{"formula": "tetragonal Ti2N2O", "sg": "No. 139", "xc": "PBEsol", "C33 [GPa]": 257.2, "C44 [GPa]": 28.48, "Poisson's ratio from the Hill-averaged bulk and shear moduli": 0.385, "polycrystalline longitudinal sound velocity [km/s]": 8.488, "transverse sound velocity vt of the polycrystalline aggregate [km/s]": 3.672, "θD^el [K]": 513.2}
{"formula": "tetragonal Fe2CrCSn", "sg": "No. 123", "case": "uniaxial ε_[001] = +3%, ε⊥ = 0", "xc": "r2SCAN", "density of electronic states g(E) within roughly 0.2 eV on either side of the Fermi level [states/eV per atom]": 0.679, "spin polarisation in the vicinity of the Fermi level [%]": -9.75, "largest on-site spin moment [μB]": 2.525, "total energy per atom referenced to zero strain [meV atom⁻¹]": 7.799, "uniaxial stress σ (positive in tension) [GPa]": 5.809}
{"formula": "trigonal NbWS2Se2", "sg": "No. 156", "xc": "rVV10", "C33 [GPa]": 60.12, "C44 [GPa]": 10.24, "Poisson's ratio from the Hill-averaged bulk and shear moduli": 0.269}
{"formula": "tetragonal CdBeRb2As2", "sg": "No. 115", "xc": "PBEsol", "lowest Γ-point phonon frequency excluding acoustic modes (imaginary reported as negative) [cm^-1]": -62.94}